When an O vacancy near the interface of amorphous La2O3 on amorphous SiO2 (4.4 Å into the amorphous SiO2 from interface 1, at a site bonded to 2 Si) is calculated with hybrid DFT (HSE06) (remark: one site in one model; includes a wider rearrangement of the stack; not converged with the cell's size; an unsure charge correction; this method missed its lab check), the effective correlation energy U (charge +1) is 0.36 eV.